1. Ge, Al(Ge)–N(Ge) pair, at the measured lattice, charge -1, spin 1/2, about Cs symmetry, nucleus: Ge with 4 Ge at 2.45 Å, 4.05 Å from the atom with the most spin, mean of 2 alike: r2SCAN on HSE06 geometries (remark: this charge is never the stable one; the isotropic part lacks core polarization) isotropic ⁷³Ge hyperfine coupling a -15.0 MHz, axial ⁷³Ge hyperfine coupling b (A∥ = a + 2b) -1.95 MHz
2. α-quartz GeO2 [P3121], F on O's site next to F on O's site, charge -1, spin 1/2, about C1 symmetry, nucleus: Ge with 3 O at 1.81 to 1.82 Å and 1 Ge at 2.67 Å, 2.67 Å from the atom with the most spin: r2SCAN on HSE06 geometries (remark: this charge is never the stable one; the isotropic part lacks core polarization) isotropic ⁷³Ge hyperfine coupling a -618 MHz, axial ⁷³Ge hyperfine coupling b (A∥ = a + 2b) -8.77 MHz